DFT results

crystal	space group	functional	result	expt.
SmCoGe2	Cmcm	DFT-r2SCAN	nearest neighbours (Co–Ge) 2.26 Å; nearest neighbours (Sm–Ge) 3.12 Å	-
KPb2OsO6	P21/c	DFT-r2SCAN	nearest neighbours (Os–O) 1.86 Å; nearest neighbours (Pb–O) 2.38 Å; nearest neighbours (K–O) 2.60 Å	-
orthorhombic WO3	Pbcm, No. 57	DFT-r2SCAN	electron mass (along c) 0.23 m_e; electron mass (along b) 0.33 m_e; electron mass (along a) 23 m_e	WO3 (P21/c): electron mass 0.9 m_e (298 K, approximate value)
triclinic Al3Ca6Si8N18	P1, No. 1	DFT-r2SCAN	hole mass (at 4° from [1−10]) 1.6 m_e; hole mass (at 3° from c) 6.4 m_e; hole mass (at 15° from [110]) 12 m_e	-
tetragonal Rh2Co	P4/nmm, No. 129	DFT-r2SCAN	mean Bader basin volume (Co) 10.6 Å³; mean Bader basin volume (Rh) 14.1 Å³	-
CuGaRhO4	P4122	r²SCAN+U	volume 10.6 Å³ per atom	-
orthorhombic MnO5S	Pnma, No. 62	DFT-HSE06	sizes of the largest moments within atomic spheres (Mn) 2.29 μB	-
orthorhombic Zn4CuRhLa2	Amm2, No. 38	DFT-r2SCAN	states at the Fermi level per eV per atom of its element (La 5d) 0.72; states at the Fermi level per eV per atom of its element (La 4f) 0.10; states at the Fermi level per eV per atom of its element (Rh 4d) 0.32; states at the Fermi level per eV per atom of its element (Cu 3d) 0.055; states at the Fermi level per eV per atom of its element (Zn 3d) 0.009	-
Rb2LiGeI5	Cmc21	r²SCAN+rVV10	volume 38.7 Å³ per atom	-
orthorhombic Sn2La5Ge	Pbam, No. 55	DFT-r2SCAN	electrons per atom (filled shells, Sn 5p) 3.1; band centre from the Fermi level (filled shells, Sn 5p) -1.47 eV; electrons per atom (filled shells, Ge 4s) 1.3; band centre from the Fermi level (filled shells, Ge 4s) -7.87 eV; electrons per atom (filled shells, Ge 4p) 2.9; band centre from the Fermi level (filled shells, Ge 4p) -1.70 eV	-
tetragonal Cr4AlPdS8	I-4m2, No. 119	DFT-HSE06	theoretical band gap 1.35 eV	-
cubic TiSrCs2Cl6	Fm-3m, No. 225	r²SCAN+U+rVV10	nearest neighbours (Ti–Cl) 2.54 Å; nearest neighbours (Sr–Cl) 2.81 Å; nearest neighbours (Cs–Cl) 3.79 Å	-
trigonal PuNiYO6	P-31c, No. 163	r²SCAN+U	volume 13.0 Å³ per atom	-
ScNbGa	P4/nmm	DFT-r2SCAN	interband ε2 (3 eV) 14; interband ε2 (5 eV) 7.4	-
tetragonal In4Co12C3	P4/mmm, No. 123	DFT-r2SCAN	formation energy 0.12 eV per atom	-
orthorhombic CoY3Si2	Pnma, No. 62	DFT-r2SCAN	elastic constant (C11) 152 GPa; elastic constant (C12) 55.1 GPa; elastic constant (C13) 51.1 GPa; elastic constant (C22) 138 GPa; elastic constant (C23) 55.5 GPa; elastic constant (C33) 100 GPa	-
monoclinic TbSm2Rb3Te6	C2/m, No. 12	r²SCAN+rVV10 shifted to the HSE06 gap	refractive index at long wavelengths 2.48; electronic permittivity 6.15; refractive index at 589 nm 2.79; birefringence at long wavelengths 0.163; birefringence at 589 nm 0.302; onset of direct absorption at 1 per μm 2.76 eV	-
monoclinic CuTlF2	P21/m, No. 11	DFT-HSE06	theoretical least direct gap 3.44 eV; theoretical band gap with spin-orbit coupling 3.23 eV; theoretical least direct gap with spin-orbit coupling 3.35 eV	-
monoclinic URbBr4	C2/c, No. 15	r²SCAN+U	magnetic moment 0.50 μB per atom	-
hexagonal ordered Ba0.5Sr0.5MnO3	P63/mmc, No. 194	r²SCAN+U	elastic constant (C11) 253 GPa; elastic constant (C12) 77.3 GPa; elastic constant (C13) 67.3 GPa; elastic constant (C33) 308 GPa; elastic constant (C44) 74.8 GPa	-
rhombohedral GaNa3F6	R-3, No. 148	DFT-r2SCAN	formation energy -3.01 eV per atom	-
cubic ZrB12	Fm-3m, No. 225	DFT-r2SCAN	mean Bader basin volume (Zr) 11.9 Å³; mean Bader basin volume (B) 7.4 Å³	-
tetragonal GaAgGeO4	I-4, No. 82	DFT-r2SCAN	energy above hull 67 meV/atom; cohesive energy 4.52 eV/atom; density 5.06 g/cm³	-
monoclinic Tc2La3O10	C2/m, No. 12	DFT-r2SCAN	mean Bader basin volume (La) 17.9 Å³; mean Bader basin volume (Tc) 9.0 Å³; mean Bader basin volume (O) 12.7 Å³	-